Calculated properties

## parallel bilayer of GaSe-type AlTe on InSe in AbbA AbbA stacking, sites lettered from the bottom, anions in capitals, strained to a common lattice
rev-vdW-DF2 results
remark: not checked against measurements; sensitive to the choice of valence shells
energy relative to AbbA BccB stacking: 87.91 meV per unit cell
interlayer spacing between the facing atomic planes: 3.973 Å

## gas-phase dissociation OiPr⁺ (rearranged) → iPr + O⁺, parent molecule: isopropoxyl radical
ωB97M-V//ωB97X-D3(BJ) results
remark: not checked against measurements; unsure, as CCSD(T) disagrees
dissociation energy at 0 K: 12.19 eV

## the gas-phase reaction InCl2(NEtMe) → InCl2(NHMe) + C2H4
transition-state theory on ωB97M-V results
remark: not checked against measurements
log10 of the high-pressure rate constant in s⁻¹ (200 °C): -17.8
log10 of the high-pressure rate constant in s⁻¹ (300 °C): -12.3
log10 of the high-pressure rate constant in s⁻¹ (400 °C): -8.4

## cubic elemental rhodium (Rh) (Fm-3m, No. 225), close-packed A-step edge (square microfacet) on the (111) face, unreconstructed, one layer high
DFT (PBEsol) results
remark: not checked against measurements; not resolved from the numerical error
step-step repulsion coefficient A (in an energy per length of A/w² for terraces of width w): 194 meV Å

## reaction CN* → C* + N* on Ir(111) precovered with 7.8 CH per nm², 1.03 nm² cell
optB88-vdW//rev-vdW-DF2 results
remark: the same calculation in rev-vdW-DF2 missed its lab check on clean surfaces' barriers; the barrier may be too high, as the path starts above the reactants' lowest state
activation barrier from the adsorbed reactant: 3.23 eV
reverse activation barrier from the separately adsorbed products: 1.85 eV
energy of the transition state less that on the clean surface, both relative to the gas: 1.41 eV

## orthorhombic Ir3Li (Imm2, No. 44), r2SCAN structure, axes a < c < b
hybrid DFT (HSE06) results
mean Fermi velocity: 7.61 ×10⁵ m/s

## In on Si's site with added H near the interface of HfO2/SiO2 on Si0.75Ge0.25(001) strained to Si, 3.0 Å into the Si0.75Ge0.25 from interface 1, the upper (001) face of Si0.75Ge0.25 against SiO2
HISS results
remark: one site in one model; shallow levels aren't counted
stable charge across the gap of Si0.75Ge0.25: 0.00 e

## FSG dielectric (SiOF) with [F] = 7 at.% (Si36F8O68), one HCl molecule, at one cell's bottleneck, in a ring of 8 Si and 8 O atoms, centred 2.35 Å from the nearest atom of the undisturbed glass, closest contact H to O 1.61 Å
PBE0-D3(BJ) on r²SCAN+rVV10 geometries results
remark: not checked against measurements; the glass is a bond-switching model
barrier to permeation (highest point of the easiest path through the glass, relative to the free gas): 0.49 eV
barrier to diffusion (highest point of the easiest path through the glass, relative to the lowest site): 0.92 eV

## In-Ga-Zn oxide (amorphous, 4:1:1 metal atomic ratio), In atom (neighbours O at 2.00, 2.06, 2.14, 2.16 and 2.40 Å; nearest metal In at 3.04 Å; 2.34 Å from the defect) at an O vacancy (charge +2; the missing O was bonded to 1 In, 1 Ga and 2 Zn; nearest metals In at 2.3 Å, Zn at 2.4 Å, Zn at 2.5 Å, Ga at 3.1 Å and Zn at 3.2 Å)
HSE06 on r²SCAN geometries results
remark: such values missed their lab check, which had only other elements; a learned potential made the glass; includes a lasting rearrangement of the glass
quadrupole coupling C_Q of ¹¹⁵In: -413 MHz
field-gradient asymmetry η: 0.76

## zinc-blende indium monophosphide, Ge replacing P (Ge_P)
hybrid DFT (HSE06) results
remark: not checked against measurements
emission width at 300 K (electron capture at charge 0): 0.26 eV

## GaMe3 adsorbed on bare Ti(0001), coverage 0.84 per nm², intact
r²SCAN+rVV10 results
remark: this method missed its lab check; the slab's magnetism is unchecked; the slab's magnetism is probably much exaggerated; at best metastable, as a reacted form is lower in r2SCAN+rVV10
adsorption energy (negative if bound): -1.95 eV

## rhombohedral IGZO (ZnInGaO4) (R3m, No. 160), Sn replacing Zn (Sn_Zn), ordered model, charge +2, no free-carrier scattering, averaged over directions
HSE06 (partly with r²SCAN force constants) + T-matrix and Boltzmann transport results
remark: the same calculation in r2SCAN missed its lab check on dopants that give free carriers; the defect's scattering is probably a little low; the real, disordered material conducts heat much less well
lattice thermal conductivity at 300 K (1e17 defects/cm³): 25.4 W/(m K)
lattice thermal conductivity at 300 K (1e18 defects/cm³): 25.4 W/(m K)
lattice thermal conductivity at 300 K (1e19 defects/cm³): 24.9 W/(m K)
lattice thermal conductivity at 300 K (1e20 defects/cm³): 22.0 W/(m K)
lattice thermal conductivity at 300 K (1e21 defects/cm³): 13.9 W/(m K)

## In-Ga-Zn oxide (amorphous, 1:4:1 metal atomic ratio), Ga atom (bonded to 4 O; 2.54 Å from the defect) at an O vacancy (charge +2; the missing O was bonded to 1 In and 2 Ga; nearest metals Ga at 2.1 Å, Ga at 2.3 Å, Ga at 2.5 Å, In at 2.9 Å and Ga at 2.9 Å)
DFT (r2SCAN) results
remark: not checked against measurements; a learned potential made the glass; without the cell's charged background, about 0.2 eV higher per unit of positive charge; with the core hole its sign may differ
initial-state Ga 1s binding-energy shift (relative to its element's mean in the defect-free film): 0.43 eV
initial-state Ga 1s binding-energy shift (relative to the same atom without the defect): 0.22 eV

## gaseous i-C3F7CN⁺, doublet, much stretched, cation of: heptafluoroisobutyronitrile
ωB97X-D3(BJ) results
remark: DFT may falsely share the charge between the ion's pieces
shortest C-F distance: 1.266 Å
shortest C-C distance: 1.416 Å
shortest C-N distance: 1.156 Å

## the aqueous reaction HF + SiCl2(OH)2 → HCl + SiFCl(OH)2, undissociated molecules at 1 mol/L in pure water, no explicit solvent
r²SCAN-D4/SMD//B3LYP-D4 results
remark: checked against only a few measurements; the continuum hydrates HF too weakly
Gibbs energy of reaction at 25 °C: -46.5 kJ/mol

## In-Ga-Zn oxide (amorphous, 3:1:1 metal atomic ratio), Zn atom (bonded to 4 O; 4.00 Å from the defect) at interstitial H (charge -1; as H on metal; nearest metals Zn at 1.7 Å, In at 1.9 Å, Zn at 2.3 Å, In at 2.7 Å and In at 3.3 Å)
HSE06 on r²SCAN geometries results
remark: such values missed their lab check; a learned potential made the glass; usually not the lowest form at this charge; includes a lasting rearrangement of the glass
quadrupole coupling C_Q of ⁶⁷Zn: 13.5 MHz

## amorphous-phase HfO2, θ(F) = 6.7 nm⁻², ligand transfer F* + AlCl(CH3)2 → Cl* + AlF(CH3)2, which hands Cl to a top Hf atom (originally bonded to 5 F and 1 O), 1.19 nm² cell
transition-state theory on rev-vdW-DF2//r²SCAN+rVV10 results
remark: r2SCAN+rVV10 missed its lab check on barriers; a higher saddle may lie on the way; a lower path may exist; one patch of a glass that a learned potential made; the barrier may be largely the molecule's release from another site; the products lie above the transition state; the surface is metastable, as it has a lower form
log10 of the rate constant of crossing the barrier in s⁻¹ (from the adsorbed state, 150 °C): 3.2
log10 of the rate constant of crossing the barrier in s⁻¹ (from the adsorbed state, 250 °C): 4.9
log10 of the rate constant of crossing the barrier in s⁻¹ (from the adsorbed state, 350 °C): 6.1

## an isolated pair of neutral H and Ca atoms, lowest electronic state found, spin-unrestricted
scalar-relativistic r²SCAN results
expectation value of S² (0.6 Å apart): 0.76
expectation value of S² (0.7 Å apart): 0.76
expectation value of S² (0.8 Å apart): 0.76
expectation value of S² (0.9 Å apart): 0.75
expectation value of S² (1 Å apart): 0.75
expectation value of S² (1.1 Å apart): 0.75

## amorphous-phase In2O3, In atom (bonded to 6 O; 3.73 Å from the defect) at interstitial H (charge -1; as H on metal; nearest metals In at 1.8 Å, In at 2.0 Å, In at 2.5 Å, In at 3.3 Å and In at 3.7 Å)
HSE06 on r²SCAN geometries results
remark: such values missed their lab check, which had only other elements; a learned potential made the glass; usually not the lowest form at this charge
quadrupole coupling C_Q of ¹¹⁵In: 301 MHz

## the gas-phase dissociative electron attachment e⁻ + GaF2I → GaF2 + I⁻
CCSD(T)//ωB97X-D3(BJ) results
remark: not checked against measurements
thermochemical threshold energy at 0 K: 0.01 eV

## hydroxylated m-ZrO2(-111) with 4.5 × 10¹⁴ bridging OH/cm², reaction O-H* + MoCp2H2 → O-MoH2(C5H5)* + CpH (MoCp2H2 = bis(cyclopentadienyl)dihydridomolybdenum), 1.33 nm² cell
ωB97M-V//r²SCAN+rVV10 results
remark: r2SCAN+rVV10 missed its lab check on barriers; includes a rearrangement of the surface; its electronic state is in doubt
activation barrier (from the adsorbed state): 2.07 eV

## monoclinic ZrO2 (P21/c) alloyed with La and Ta at 6.25% and 6.25% of the metal sites, respectively, stress-free, one quasi-random Zr28La2Ta2O64 cell
r²SCAN+rVV10 results
remark: not checked against measurements
Hill bulk modulus: 145 GPa
Hill shear modulus: 85 GPa

## hydroxyl-terminated α-Al2O3(0001) at a bridging OH coverage of 15.3 nm⁻², Al atom (in C4H10Al; bonded to 2 C, and to 2 O of the surface) of the adsorbed product of the step O-H* + AlEt3 → O-AlEt2* + C2H6, coverage 0.73 per nm²
r²SCAN on r²SCAN+rVV10 geometries results
remark: the product may have lower forms
Bader charge of Al (ground state): 2.37 e
Bader charge of Al (with the core hole, counting its charge): 2.54 e
adsorbate's gain of Bader electrons with the core hole (which overstates the charge transfer): 0.27

## adlayer of Me-amd on Sc/Si-terminated ScSi(010) (axes c < a < b), 1.6 nm² cell, Me-amd: N,N'-dimethylacetamidinate
rev-vdW-DF2 results
work function (0.6 per nm²): 2.63 eV
mean Bader charge per adsorbate (0.6 per nm²): -0.75 e
work function (1.3 per nm²): 2.42 eV
mean Bader charge per adsorbate (1.3 per nm²): -0.76 e
work function (1.9 per nm²): 2.30 eV
mean Bader charge per adsorbate (1.9 per nm²): -0.76 e